Within PET-OMat-S (machine-learned potential), NbNi2Zn3 (P4/mmm, No. 123) is found to have a shear modulus (Hill average) of 43.21 GPa, a Young's modulus (Hill average) of 117.9 GPa, an elastic constant C11 of 177.9 GPa, an elastic constant C12 of 121.2 GPa, an elastic constant C13 of 139.8 GPa and an elastic constant C33 of 148.2 GPa.
Within HSEsol, NbPt (P4/nmm, No. 129) is found to have a density of states within about 0.2 eV of the Fermi level of 0.469 states/eV per atom, a mean Fermi velocity of 6.169 10⁵ m/s, a shear modulus (Hill average) of 62.73 GPa, a Young's modulus (Hill average) of 173.6 GPa, an elastic constant C11 of 370.9 GPa and an elastic constant C12 of 164.1 GPa.